Simulation summary

DFT (r2SCAN) predicts that Sn2Si3C3 (#6) has a crystallographic density Dx of 4.896 g/cc, an avg. NN distance rNN of 1.969 Å, a cell length a of 5.009 Å, a cell parameter along the b axis of 3.137 Å, a c-axis lattice parameter of 7.746 Å and an angle β between the conventional lattice vectors a and c of 94.75 degrees.
optPBE-vdW predicts that HfCuCd (#129) has a formation energy from the elements of 0.16 eV per atom.
optB86b-vdW predicts that Co3MoN4 (#31) has an average DOS within approximately ±0.4 eV of the Fermi level of 0.627 states/eV per atom.
DFT-PBEsol gives Au3Ag2 (#12) (P = 2 GPa) an average DOS within approximately ±0.2 eV of the Fermi level of 0.263 states/eV per atom.
DFT-PBEsol gives Zr4N2AsSb (#187) an average volume per atom of 16.2 Å^3/atom.
DFT (r2SCAN) predicts that RbCdP (#129) has a formation energy from the elements of -0.45 eV per atom.
hybrid DFT (HSE06) gives CuAlF4 (#82) (remark: doubtful: it relaxed to a cell whose proportions differ from the given one's by over 8%) a calculated minimum vertical band gap of 3.177 eV.
r2SCAN+D3(BJ) predicts that BeTe (beryllium telluride) (#216) has a formation energy from the elements of -0.45 eV per atom.